{"compound": "unsupported 2-cation-layer HfO2 (101) slab cleaved from the tetragonal P42/nmc phase", "system": "indexed on a 3.6 × 3.6 × 5.2 Å cell, with 4 × (O replaced by 2 F) on each face per 45 Å² cell", "method": "r2SCAN+rVV10", "remark": "not checked against measurements; the film left that phase as it relaxed, and what it became depends on the search; the phase may yet survive in DFT", "mean cation q_Bader (cation layer 1 from the surface, two-face average) [e]": 2.74}
{"compound": "unsupported 8-cation-layer ZrO2 (100) slab cleaved from the tetragonal P42/nmc phase", "system": "indexed on a 3.6 × 3.6 × 5.2 Å cell, with 3 HCl taken up on each face per 37 Å² cell", "method": "r2SCAN+rVV10", "remark": "not checked against measurements", "mean cation q_Bader (cation layer 1 from the surface, two-face average) [e]": 2.60, "mean cation q_Bader (cation layer 2 from the surface, two-face average) [e]": 2.67, "mean cation q_Bader (cation layer 3 from the surface, two-face average) [e]": 2.69, "mean cation q_Bader (cation layer 4 from the surface, two-face average) [e]": 2.69}
{"compound": "a free-standing (110) film of 8 cation layers cut from polar orthorhombic (Pca21) Hf0.5Zr0.5O2", "system": "polar axis c, Hf and Zr in alternate planes, with 3 × (O replaced by NH) on each face per 37 Å² cell", "method": "r2SCAN+rVV10", "remark": "not checked against measurements", "mean cation q_Bader (cation layer 1 from the surface, two-face average) [e]": 2.53, "mean cation q_Bader (cation layer 2 from the surface, two-face average) [e]": 2.58, "mean cation q_Bader (cation layer 3 from the surface, two-face average) [e]": 2.66, "mean cation q_Bader (cation layer 4 from the surface, two-face average) [e]": 2.67}
{"compound": "a free-standing (001) film of 6 cation layers cut from anatase (I41/amd) TiO2", "system": "2×2 cell, with 2 × (O added as a peroxide) on each face per 57 Å² cell", "method": "r2SCAN+rVV10", "remark": "not checked against measurements", "mean cation q_Bader (cation layer 1 from the surface, two-face average) [e]": 2.29, "mean cation q_Bader (cation layer 2 from the surface, two-face average) [e]": 2.36, "mean cation q_Bader (cation layer 3 from the surface, two-face average) [e]": 2.36}